Calculations on a 4-atom Ag cluster on Mo(110), with half a layer of O in threefold hollows (2×1) (unreacted with the surface) with PBEsol (remark: the same calculation in r2SCAN+rVV10 missed its lab check; a larger cell may hold a lower, longer shape) yield an energy change on going from the flat-lying to the heaped or upright form of -0.13 eV.

Calculations on the m-HfO$_{2}$(-111)-supported Re_5 cluster (bare support) (unreacted adsorbed state) with rev-vdW-DF2 (remark: the same calculation in r2SCAN+rVV10 missed its lab check; the flat form isn't level) yield an energy change on going from the flat-lying to the heaped or upright form of -1.85 eV.

Calculations on a 2-atom Mg cluster on TiN(111), with a full layer of NH in the places of the next N (unreacted with the surface) with RPBE (remark: the same calculation in r2SCAN+rVV10 missed its lab check; an idealized termination) yield an energy change on going from the flat-lying to the heaped or upright form of 0.58 eV.

Calculations on Ag(111)-supported Sb6 cluster (unreacted adsorbed state) with r²SCAN+rVV10 (remark: this method missed its lab check; a larger cell may hold a lower, longer shape) yield an energy change on going from the flat-lying to the heaped or upright form of 1.05 eV.

With r²SCAN+rVV10, we obtain for a 2-atom Pd cluster on β-Si$_{3}$N$_{4}$(10-10) with 4.5 NH$_{2}$ and 4.5 NH per nm² (unreacted adsorbed state) (remark: this method missed its lab check) an energy change on going from the flat-lying to the heaped or upright form of 0.41 eV.

With RPBE, we obtain for a 4-atom Nb cluster on bare tetragonal W2N(001), of the β-Mo2N type (unreacted with the surface) (remark: the same calculation in r2SCAN+rVV10 missed its lab check; rests on an intact structure that is metastable against reacting with the surface; the surface is metastable, as it has a lower form) an energy change on going from the flat-lying to the heaped or upright form of 2.29 eV.

Calculations on a cluster of 2 antimony atoms on an octahedrally coordinated (1T) SnS$_{2}$ monolayer (unreacted adsorbed state) with rev-vdW-DF2 (remark: the same calculation in r2SCAN+rVV10 missed its lab check) yield an energy change on going from the flat-lying to the heaped or upright form of 0.34 eV.

Calculations on a 4-atom Nb cluster on Rh(111) (unreacted with the surface) with RPBE (remark: the same calculation in r2SCAN+rVV10 missed its lab check) yield an energy change on going from the flat-lying to the heaped or upright form of 1.14 eV.

With PBEsol, we obtain for a 3-atom Sn cluster on bare TiC(100) (unreacted with the surface) (remark: the same calculation in r2SCAN+rVV10 missed its lab check) an energy change on going from the flat-lying to the heaped or upright form of 1.99 eV.

With rev-vdW-DF2, we obtain for a cluster of 2 zinc atoms on an octahedrally coordinated (1T) HfS$_{2}$ monolayer (unreacted adsorbed state) (remark: the same calculation in r2SCAN+rVV10 missed its lab check) an energy change on going from the flat-lying to the heaped or upright form of 0.13 eV.

With PBEsol, we obtain for aluminum cluster (n = 3) on a bare RuO$_{2}$(110) substrate (unreacted adsorbed state) (remark: the same calculation in r2SCAN+rVV10 missed its lab check; rests on an intact structure that is metastable against reacting with the surface; the slab's magnetism may be an artefact) an energy change on going from the flat-lying to the heaped or upright form of 1.65 eV.

With rev-vdW-DF2, we obtain for Al_6 cluster on monolayer MoTe$_{2}$ (unreacted adsorbed state) (remark: the same calculation in r2SCAN+rVV10 missed its lab check) an energy change on going from the flat-lying to the heaped or upright form of -0.61 eV.